Computed values

Crystal	Space group	Case	Theory	Remark	Result	lab value
TaP4	C2/c	-	PBEsol	-	a-axis lattice constant 5.351 Å; b lattice parameter 11.42 Å; unit cell dimension c 5.911 Å	-
WSSe	-	neutral Se vacancy in a sheet, under -1% of biaxial strain in its plane, 36-atom cell, from the pure elements	PET-MAD-S 1.6 (machine-learned potential)	-	formation energy E_f 2.41 eV	-
zirconium trichloride (ZrCl3)	P6_3/mcm	-	PBE+D3(BJ)	-	a-axis lattice constant 6.337 Å; unit cell dimension c 6.008 Å	a = 6.38 Å (β-TiCl3 type, X-ray diffraction)
molybdenum (Mo)	Im-3m	Ni at a substitutional site, substituted fraction x = 1/32	PBEsol	-	near-Fermi-level density of states (DOS, window half-width ≈ 0.4 eV) 0.728 states/eV per atom	-
rutile tin dioxide	-	N substituting for O, substituted fraction x = 1/32	PBEsol	-	calculated widest DOS gap near the Fermi level E_F 0.888 eV; calculated E_LUMO − E_HOMO 0.888 eV	undoped SnO2 (P42/mnm): band gap = 3.62 eV (300 K)
TaW3	R-3m	-	PBE	-	E_form -0.07 eV atom⁻¹	-
HfSSe	-	two-dimensional (2D) nanosheet	PBE	-	a-axis lattice constant 3.709 Å; b lattice parameter 6.413 Å; thickness excluding van der Waals radii 3.241 Å	-
Cu3Au-type PtNi3	-	(111) facet, 10.6 Å thick film	r2SCAN	doubtful: it includes the strain energy of another functional's geometry	γ_surf 1.84 J/m²	-